Experimentally, C (phase not stated) has a density of 2250 kg/m³ (293 K, not diamond). According to r2SCAN+rVV10, C [No. 166] has an a of 2.455 Å, a c of 20.49 Å, a ρ of 2.237 g/cm3, a mean NN distance of 1.418 Å, a min. C–1NN distance of 1.418 Å and a distance from carbon to the furthest atom in its first coordination sphere of 1.418 Å.